Computed values

[DFT-r2SCAN] Cu2SiSe4 in No. 121, (101) facet, 4.7 Å thick film: density of states N(E) averaged over approximately EF ± 0.2 eV = 1.031 states/eV per atom
[HISS] ordered ScTe0.5Se0.5 in No. 166, (11-20) facet, 13.8 Å thick film: density of states N(E) averaged over approximately EF ± 0.2 eV = 0.364 states/eV per atom
[optB86b-vdW] Ta8Ag in No. 139, (110) facet, 13.6 Å thick film: density of states N(E) averaged over approximately EF ± 0.2 eV = 1.095 states/eV per atom
[DFT (LDA)] Hf4IrAs in P4/mcc, (101) surface, 6.3 Å film: density of states N(E) averaged over approximately EF ± 0.2 eV = 0.973 states/eV per atom
[DFT (LDA)] VRu3 in No. 194, (0001) facet, 8.4 Å thick film: density of states N(E) averaged over approximately EF ± 0.2 eV = 0.955 states/eV per atom
[vdW-DF-C09] Ir2Ni in No. 139, (001) facet, 16.2 Å thick film: density of states N(E) averaged over approximately EF ± 0.2 eV = 1.487 states/eV per atom
[BEEF-vdW] ScAuAgGa, (110)-oriented film, approximately 9 Å thick, with Zn on the outermost Ag sites: density of states N(E) averaged over approximately EF ± 0.2 eV = 0.521 states/eV per atom
[r2SCAN+SOC] MgYPt2Si2 in No. 164, (11-20) facet, 4.2 Å thick film: density of states N(E) averaged over approximately EF ± 0.2 eV = 0.573 states/eV per atom
[DFT-HSE06] Sr2IrO3 in No. 71, (100) facet, 7.3 Å thick film: density of states N(E) averaged over approximately EF ± 0.2 eV = 0.272 states/eV per atom
[N12-SX] ScAs, (001) film, about 14 Å thick, with Y for the outermost Sc: density of states N(E) averaged over approximately EF ± 0.2 eV = 0.076 states/eV per atom
[DFT-r2SCAN] HfCoSi in Pnma, (010) surface, 5.7 Å film: density of states N(E) averaged over approximately EF ± 0.2 eV = 0.574 states/eV per atom
[HISS] Ni3GeSe4 in No. 121, (100) facet, 5.4 Å thick film: density of states N(E) averaged over approximately EF ± 0.2 eV = 0.379 states/eV per atom
[WC] Sn4SbP2 in No. 166 (remark: doubtful): density of states N(E) averaged over approximately EF ± 0.2 eV = 0.381 states/eV per atom
[DFT-HSE06] Ta2Nb9 in No. 12, (001) facet, 6.2 Å thick film: density of states N(E) averaged over approximately EF ± 0.2 eV = 0.725 states/eV per atom
[DFT-PBEsol] TiPdAl in No. 194, (10-10) facet, 15.4 Å thick film: density of states N(E) averaged over approximately EF ± 0.2 eV = 0.875 states/eV per atom
[DFT-r2SCAN] Ni7Ge2Si in No. 139, (100) facet, 5.4 Å thick film: density of states N(E) averaged over approximately EF ± 0.2 eV = 0.604 states/eV per atom